First-principles data

[DFT (PBEsol)] SrGd₂O₄ (No. 227), Y_Sr, 1-in-4 replacement: substitution energy = 0.38 eV
[hybrid DFT (HSE06)] Y₄Se₃O₂ (No. 12), S_Se (6-fold site), 1-in-9 replacement: substitution energy = -0.57 eV
[DFT (r2SCAN)] Ga₂AlBAs₄ (No. 8), C_As (site 1 of 4), 1-in-36 replacement (remark: doubtful): substitution energy = 1.67 eV
[DFT (r2SCAN)] ordered Sc₁.₅Al₀.₅N (No. 194), C_N, 1-in-16 replacement: substitution energy = 2.78 eV
[DFT (PBEsol)] BaMoO3 (P63/mmc), Sb substituting for Mo, 1 in 8 (remark: doubtful: two programs disagree under PBEsol): substitution energy = 3.65 eV
[DFT (r2SCAN)] Sn₂WMo₂S₁₀ (No. 1), Bi_Sn, 1-in-4 replacement (remark: doubtful: it includes the strain energy of another functional's geometry): substitution energy = 0.61 eV
[DFT (PBEsol)] A15 Nb₃Al, Sb_Al, 1-in-8 replacement: substitution energy = -0.42 eV
[vdW-DF2] Zr₂V₃Cr (No. 166), Na_Zr, 1-in-8 replacement (remark: doubtful: it includes the strain energy of another functional's geometry): substitution energy = 2.71 eV
[DFT (PBEsol)] Cs₃MnH₅ (No. 140), Rb_Cs (8-fold site), 1-in-12 replacement: substitution energy = 0.08 eV
[DFT (r2SCAN)] GeC (P3m1), B substituting for Ge (site 5 of 5), 1 in 15: substitution energy = 1.18 eV
[PET-OMat-S (machine-learned potential)] Mg3Cu8Zn (Cm), Ag substituting for Cu (site 3 of 4), 1 in 24: substitution energy = 0.28 eV
[SCAN+rVV10] Hf₄TaSe₁₀ (No. 2), Nb_Hf (site 1 of 2), 1-in-8 replacement (remark: doubtful: it includes the strain energy of another functional's geometry): substitution energy = 1.96 eV
[DFT (r2SCAN)] Sn4S4Se3Te (Cm), Ga substituting for Sn (site 3 of 3), 1 in 8: substitution energy = 0.46 eV
[DFT (PBEsol)] Ni3Fe (P4/mmm), Mn substituting for Ni (next to 12 Ni), 1 in 24: substitution energy = -0.18 eV
[r2SCAN+SOC] Y₂IrPd₃Ga₄ (No. 115), Pt_Ir, 1-in-4 replacement (remark: doubtful: it includes the strain energy of another functional's geometry): substitution energy = -0.51 eV
[DFT (r2SCAN)] Rb₂NaAsF₆ (No. 225), Mg_Na, 1-in-4 replacement: substitution energy = 0.35 eV